DFT results

LAK on r²SCAN geometries predicts that a Zn atom (bonded to 5 O; to 4 O without the defect; 2.72 Å from the defect) at interstitial H (charge -1; as a hydroxyl; nearest metals Zn at 2.4 Å, In at 2.5 Å, Zn at 2.6 Å, In at 2.7 Å and Zn at 2.7 Å) in a-In-Zn-O (cation ratio In:Zn = 1:2) (remark: such values missed their lab check; a learned potential made the glass; it may ionize in a larger cell; metals trap two of the electrons, and in HSE06 such forms are almost never as stable as charge +1) has a QCC C_Q for Zn-67 of 25.9 MHz.
r2SCAN predicts that a Zn atom (bonded to 4 O; 2.42 Å from the defect) at interstitial H (charge -1; as a hydroxyl; nearest metals Zn at 2.2 Å, Zn at 2.3 Å, Zn at 2.4 Å, Zn at 2.4 Å and Zn at 2.5 Å) in a-In-Zn-O (cation ratio In:Zn = 1:5) (remark: such values missed their lab check; a learned potential made the glass; metals trap two of the electrons, and in HSE06 such forms are almost never as stable as charge +1; includes a lasting rearrangement of the glass; the sign means little, as η is near 1) has a QCC C_Q for Zn-67 of -9.1 MHz and a η$_Q$ of 0.99.
LAK on r²SCAN geometries predicts that a Zn atom (bonded to 5 O; 3.62 Å from the defect) at an O vacancy (charge +2; the missing O was bonded to 1 In and 3 Zn; nearest metals Zn at 2.3 Å, In at 2.3 Å, Zn at 2.6 Å, Zn at 2.7 Å and Zn at 2.7 Å) in amorphous In-Zn oxide (In:Zn = 1:3) (remark: such values missed their lab check; a learned potential made the glass; the sign means little, as η is near 1) has a QCC C_Q for Zn-67 of 20.6 MHz.
LAK on r²SCAN geometries predicts that a Zn atom (neighbours O at 1.97, 1.97, 2.03 and 2.07 Å; nearest metal Ga at 2.78 Å; 2.9 Å from the defect) at interstitial H (charge +1; as a hydroxyl; nearest metals Ga at 2.5 Å, Ga at 2.5 Å, Zn at 2.9 Å, In at 3.0 Å and In at 3.9 Å) in non-crystalline In–Ga–Zn oxide with [In]:[Ga]:[Zn] = 1:2:1 (remark: such values missed their lab check; a learned potential made the glass) has a QCC C_Q for Zn-67 of -20.8 MHz and a η$_Q$ of 0.84.
r2SCAN predicts that a Zn atom (with a share of the trapped electrons; neighbours O at 1.92, 2.00 and 2.16 Å; nearest metal In at 2.63 Å; 1.57 Å from the defect) at an O vacancy with one H 4.1 Å away (charge -1; as H on metal; the missing O was bonded to 2 In and 2 Zn; the metals nearest to the vacant site are Zn at 1.6 Å, In at 1.8 Å, In at 2.5 Å, In at 3.1 Å and Zn at 3.3 Å) in a-In-Zn-O (cation ratio In:Zn = 1:1) (remark: such values missed their lab check; a learned potential made the glass; metals trap two of the electrons, and in HSE06 such forms are almost never as stable as charge +1; the sign means little, as η is near 1) has a QCC C_Q for Zn-67 of 20.6 MHz and a η$_Q$ of 0.91.
LAK on r²SCAN geometries gives a Zn atom (bonded to 4 O; 3.91 Å from the defect) at interstitial H (charge -1; as H on metal; nearest metals Zn at 1.6 Å, Zn at 1.7 Å, Zn at 2.0 Å, Zn at 2.7 Å and Zn at 3.4 Å) in amorphous Ga-Zn oxide (Ga:Zn = 1:2) (remark: such values missed their lab check; a learned potential made the glass; usually not the lowest form at this charge) a QCC C_Q for Zn-67 of -18.4 MHz.
r²SCAN with semicore states predicts that a Zn atom (bonded to 4 O at 1.92 to 2.18 Å) in non-crystalline In–Ga–Zn oxide with [In]:[Ga]:[Zn] = 1:3:6 (quenched, defect-free, sample ID 6) (remark: such values missed their lab check; a learned potential made the glass) has a QCC C_Q for Zn-67 of 25.0 MHz.
r²SCAN with semicore states gives a Zn atom (bonded to 4 O at 1.93 to 2.09 Å) in amorphous Ga-Zn oxide (Ga:Zn = 2:1) (defect-free, quenched sample 5) (remark: such values missed their lab check; a learned potential made the glass) a QCC C_Q for Zn-67 of 25.2 MHz.
HSE06 on r²SCAN geometries gives a Zn atom (bonded to 4 O and 1 H; to 4 O without the defect; 1.76 Å from the defect) at an O vacancy with one H 2.3 Å away (charge -1; as H on metal; the missing O was bonded to 2 Ga and 1 Zn; the metals nearest to the vacant site are Ga at 1.6 Å, Ga at 1.8 Å, Zn at 2.5 Å, Zn at 2.9 Å and Zn at 3.3 Å) in a-Ga-Zn-O (cation ratio Ga:Zn = 1:5) (remark: such values missed their lab check; a learned potential made the glass; metals trap two of the electrons, and in HSE06 such forms are almost never as stable as charge +1; the sign means little, as η is near 1) a QCC C_Q for Zn-67 of 15.7 MHz.
LAK on r²SCAN geometries gives a Zn atom (bonded to 5 O at 1.98 to 2.25 Å) in a-Ga-Zn-O (cation ratio Ga:Zn = 1:1) (quenched, defect-free, sample ID 4) (remark: such values missed their lab check; a learned potential made the glass) a QCC C_Q for Zn-67 of 14.1 MHz.
HSE06 on r²SCAN geometries predicts that a Zn atom (bonded to 4 O; 2.76 Å from the defect) at an O vacancy holding one H (charge -1; as H on metal; the missing O was bonded to 2 In and 2 Zn; nearest metals In at 2.2 Å, In at 2.3 Å, Zn at 2.4 Å, Ga at 2.9 Å and Zn at 3.0 Å) in non-crystalline In–Ga–Zn oxide with [In]:[Ga]:[Zn] = 2:1:3 (remark: such values missed their lab check; a learned potential made the glass; it may ionize in a larger cell; metals trap two of the electrons, and in HSE06 such forms are almost never as stable as charge +1) has a QCC C_Q for Zn-67 of 16.8 MHz.
HSE06 on r²SCAN geometries gives a Zn atom (bonded to 4 O; 2.80 Å from the defect) at an O vacancy holding one H (charge +1; as H on metal; the missing O was bonded to 2 In and 2 Zn; nearest metals In at 1.9 Å, Zn at 2.0 Å, Zn at 2.4 Å, In at 2.6 Å and Ga at 3.5 Å) in amorphous In-Ga-Zn oxide (In:Ga:Zn = 5:1:3) (remark: such values missed their lab check; a learned potential made the glass) a QCC C_Q for Zn-67 of 25.1 MHz.
LAK on r²SCAN geometries gives a Zn atom (bonded to 4 O; 2.97 Å from the defect) at interstitial H (charge -1; as a hydroxyl; nearest metals Zn at 2.2 Å, Ga at 2.6 Å, Ga at 2.7 Å, Ga at 2.8 Å and Ga at 2.9 Å) in a-Ga-Zn-O (cation ratio Ga:Zn = 5:1) (remark: such values missed their lab check; a learned potential made the glass; metals trap two of the electrons; includes a lasting rearrangement of the glass) a QCC C_Q for Zn-67 of 15.9 MHz.
r2SCAN gives a Zn atom (bonded to 6 O; 3.83 Å from the defect) at an O vacancy with one H 2.4 Å away (charge -1; as H on metal; the missing O was bonded to 3 In and 1 Ga; the metals nearest to the vacant site are Ga at 1.4 Å, In at 1.9 Å, In at 2.1 Å, In at 2.5 Å and Ga at 3.4 Å) in amorphous InGaZnO$_4$ (remark: such values missed their lab check; a learned potential made the glass; it may ionize in a larger cell; metals trap two of the electrons, and in HSE06 such forms are almost never as stable as charge +1) a QCC C_Q for Zn-67 of 16.2 MHz and a η$_Q$ of 0.35.